Simulation summary

La3Fe7Ga2 [R-3m, no. 166] was studied in r²SCAN, where its ħω_p equals 1.46 eV, its root-mean-square Fermi velocity equals 1.61 ×10⁵ m/s, its resistivity–mean free path product (ρλ) equals 41.3 ×10⁻¹⁶ Ω m², its minimum plasma frequency equals 1.45 eV, its maximum Drude plasma frequency equals 1.48 eV and its ρλ along the most favorable axis equals 40.6 ×10⁻¹⁶ Ω m².